| Formula | Space group | Case | Method | Result |
|---|---|---|---|---|
| Ag6BiF12 | P-1 | - | r2SCAN meta-GGA | convex hull distance ΔE_hull 30 meV atom⁻¹; cohesion energy 3.10 eV/atom; mass density 6.17 g/cm³; formation energy E_f calculated with spin–orbit coupling (SOC) -1.492 eV/atom |
| triclinic Ge2O3F2 | P-1 | (01-1) surface, outermost layer F (out of OF2), subsurface a half-occupied layer of Ge, OF (out of OF2) and O | r2SCAN meta-GGA | F surface-atom displacement along the outward normal, referenced to the slab center 0.61 Å |
| orthorhombic RbBaTaS4 | Pnma | (100) surface, outermost layer S (out of BaS), subsurface Ba, from the bulk band edges | r2SCAN+rVV10 | EA 2.03 eV |
| BaSrFe4O8 | P-31m | (0001) surface, ending in half a plane of BaO2 over 2 Fe | r2SCAN+U | energy of filled surface states above the top of the valence band 0.69 eV; bulk CBM minus lowest unoccupied surface-state energy 1.75 eV; mean in-plane tensile surface stress 0.8 N/m |